Simulation summary

| compound | space group | functional | result |
|---|---|---|---|
| K3Mo2Cl9 | P6_3/m | r²SCAN+U+rVV10 | in-plane (ab) electron effective mass 2.2 m0; conduction-band effective mass along c 6.0 m0 |
| Hf2NbRh | P4/mmm | DFT-r2SCAN | interband ε2 at 0.5 eV 74; interband ε2 at 0.75 eV 60; interband ε2 at 1 eV 46; interband ε2 at 1.25 eV 38; interband ε2 at 1.5 eV 32; interband ε2 at 2 eV 20 |
| Y8As3Te4Se | R-3m | r²SCAN+rVV10 | unscreened free-carrier plasma energy ħω_p 3.37 eV; smallest eigenvalue of the unscreened plasma frequency tensor 2.56 eV; lowest plasmon excitation energy 16.32 eV; percentage of solar radiation absorbed by an opaque slab 58 %; T_vis of a 10 nm film 62 %; hyperbolic spectral bandwidth Δ(ħω) 0.49 eV |
| MnPd4Cu3 | P4/mmm | DFT-r2SCAN | ΔHf -0.26 eV atom⁻¹ |